Calculated properties

formula & symmetry & case & functional & remark & result \\
\hline
TiSnS$_{4}$ (titanium tin sulfide) & P3m1 & -2% equibiaxial strain in (0001) & r²SCAN+D3(BJ) & - & lowest ω$_{opt}$(Γ) (< 0 if imaginary) 26.73 1/cm \\
Mg2CdHg4Te7 & R3m & - & DFT (PBEsol) & - & lowest ω$_{opt}$(Γ) (< 0 if imaginary) 12.99 1/cm \\
Ba$_{2}$CdF$_{6}$ (barium cadmium fluoride) & P$\bar{3}$m1 & using the Ba$_{2}$MgF$_{6}$ cell parameters & r²SCAN+D4 & - & lowest ω$_{opt}$(Γ) (< 0 if imaginary) -88.74 1/cm; orientationally averaged electronic relative permittivity ε$_{r}$,∞ 2.684; directionally averaged long-wavelength refractive index 1.638; signed birefringence (n$_{ε}$ − n$_{ω}$) 0.010 \\
SbNTe & P2$_{1}$/c & +3% equibiaxial strain in (001) & rVV10 & doubtful: the result may have an error that comes from the set-up or the analysis & lowest ω$_{opt}$(Γ) (< 0 if imaginary) -28.50 1/cm \\
KNaSnF$_{6}$ (potassium sodium tin fluoride) & P312 & - & DFT (PBEsol) & - & lowest ω$_{opt}$(Γ) (< 0 if imaginary) 65.84 1/cm; orientationally averaged electronic relative permittivity ε$_{r}$,∞ 1.884; directionally averaged long-wavelength refractive index 1.373; signed birefringence (n$_{ε}$ − n$_{ω}$) -0.017 \\
Sr$_{4}$Se$_{2}$BrCl$_{3}$ & Cm & - & DFT (PBEsol) & - & lowest ω$_{opt}$(Γ) (< 0 if imaginary) 59.09 1/cm; orientationally averaged electronic relative permittivity ε$_{r}$,∞ 3.776; directionally averaged long-wavelength refractive index 1.943 \\
Ti3Pt & Pm-3n & at 4.5 GPa & SevenNet-0 (machine-learned potential) & - & lowest ω$_{opt}$(Γ) (< 0 if imaginary) 75.88 1/cm \\
Zr$_{2}$Ti$_{2}$PbSb (zirconium titanium lead antimonide) & I4mm & - & MACE-MPA-0 (machine-learned potential) & - & lowest ω$_{opt}$(Γ) (< 0 if imaginary) 71.01 1/cm \\
ordered MgGe$_{0.5}$Si$_{0.5}$ & Amm2 & - & DFT (PBEsol) & - & lowest ω$_{opt}$(Γ) (< 0 if imaginary) 80.20 1/cm \\
BaCu$_{2}$B$_{2}$ (barium copper boride) & I4/mmm & - & MACE-MPA-0 (machine-learned potential) & - & lowest ω$_{opt}$(Γ) (< 0 if imaginary) 71.42 1/cm \\
T′-lanthanum copper oxide & I4/mmm & - & PET-OMat-S (machine-learned potential) & - & lowest ω$_{opt}$(Γ) (< 0 if imaginary) 114.1 1/cm \\
Hf-V-W compound HfVW & P3m1 & - & DFT (PBEsol) & - & lowest ω$_{opt}$(Γ) (< 0 if imaginary) 112.6 1/cm; basal-plane resistivity due to electron-phonon scattering at 300 K 41.90 micro-ohm cm; phonon resistivity ρ$_{ph}$ parallel to c at T = 300 K 26.30 micro-ohm cm; electron-phonon mass enhancement parameter λ 0.887; conduction-electron mean free path at 300 K 3.028 nm \\
SnSeTe & P3m1 & - & rVV10 & - & lowest ω$_{opt}$(Γ) (< 0 if imaginary) 96.80 1/cm \\
GeSSe & P21/m & - & rev-vdW-DF2 & - & lowest ω$_{opt}$(Γ) (< 0 if imaginary) 81.66 1/cm \\
Pt-Co-Zn-Ga compound PtCoZnGa & F$\bar{4}$3m & - & HSE06 hybrid DFT & not the ground state & lowest ω$_{opt}$(Γ) (< 0 if imaginary) 134.2 1/cm \\
Y$_{6}$WO$_{12}$ (yttrium tungsten oxide) & R$\bar{3}$ & ε_[0001] = +1.2%, uniaxial & DFT (PBEsol) & - & lowest ω$_{opt}$(Γ) (< 0 if imaginary) 110.4 1/cm \\
Pd-In-Ni-Sn compound PdInNiSn$_{2}$ & P3m1 & - & r2SCAN meta-GGA & - & lowest ω$_{opt}$(Γ) (< 0 if imaginary) 60.47 1/cm \\
Zr-Ta-Au compound Zr$_{5}$TaAu$_{2}$ & P$\bar{4}$m2 & - & DFT (PBEsol) & - & lowest ω$_{opt}$(Γ) (< 0 if imaginary) 87.53 1/cm \\
MgCo2In & Fm-3m & - & DFT-LDA & - & lowest ω$_{opt}$(Γ) (< 0 if imaginary) 183.5 1/cm \\
Pt-Cu compound Pt$_{3}$Cu$_{2}$ & R$\bar{3}$m & at 12 gigapascals & r2SCAN meta-GGA & - & lowest ω$_{opt}$(Γ) (< 0 if imaginary) 50.65 1/cm \\
PtTe & R-3m & +0.8% biaxial strain in the (0001) plane & HSE06+D3(BJ) & - & lowest ω$_{opt}$(Γ) (< 0 if imaginary) 96.87 1/cm \\
Pb3ZnS4 & P4/mmm & on the lattice of Pb3SnS4 & HSE06 hybrid DFT & - & lowest ω$_{opt}$(Γ) (< 0 if imaginary) -149.5 1/cm \\
TaNbSi2As2 & P4mm & - & PET-OMat-S (machine-learned potential) & - & lowest ω$_{opt}$(Γ) (< 0 if imaginary) 113.5 1/cm \\
Au2GeTe3 & Imm2 & - & DFT (PBEsol) & - & lowest ω$_{opt}$(Γ) (< 0 if imaginary) 24.41 1/cm \\